DFT results

crystal	system	functional	remark	Bader charge of the reacting O atom at the transition state [e]	Bader charge of the reacting Si atom at the transition state [e]	Bader charge of the reacting F atom at the transition state [e]	Bader charge of the reacting H atom at the transition state [e]
SiO2(0001) (α-quartz, 9.7 geminal SiOH/nm²)	etch step (*O)2SiCl2 + HF(g) → (*O)SiCl2F + *OH (HF breaking the Si-O back bond), lateral cell size: 1.44 nm²	r2SCAN+rVV10	charges from the smooth valence density	-1.56	3.10	-0.81	0.69